[HSE06 on r2SCAN+rVV10 geometries] isolated slab with 6 metal-atom layers built from bulk ferroelectric Pca21 Hf₀.₅Zr₀.₅O₂ in the (001) orientation, polar along c, alternating Hf/Zr cation planes, 26 Å² surface cell with 1 H₂O added per face, faces named after the polarization direction as cut (remark: not checked against measurements; the film left that phase as it relaxed, and what it became depends on the search; sensitive to the arrangement of H): vacuum level difference between the polar faces (positive minus negative) = -0.42 eV